formula & space group & theory & remark & ΔE$_{f}$ [eV per atom] \\
\hline
orthorhombic VPd$_{5}$ & Cmmm & DFT-PBEsol & - & -0.22 \\
monoclinic MgGeAl$_{2}$In$_{2}$Te$_{8}$ & Cm & DFT-PBEsol & - & -0.29 \\
Hg2MgZnSe4 & Ama2 & DFT-PBEsol & - & -0.56 \\
rhombohedral Y$_{3}$Pd$_{2}$Al$_{7}$ & R-3m & DFT-PBEsol & - & -0.72 \\
tetragonal Hg$_{4}$MnSe$_{4}$Te & I-4 & DFT-r2SCAN & - & -0.37 \\
monoclinic Ni$_{2}$CuAl$_{4}$ & C2/m & PET-OMat-S (machine-learned potential) & - & -0.27 \\
V6GaRh & Pm-3 & MACE-MPA-0 (machine-learned potential) & - & -0.26 \\
ZrV2SiC4 & P3m1 & DFT-HSE06 & doubtful: it includes the strain energy of another functional's geometry & -0.03 \\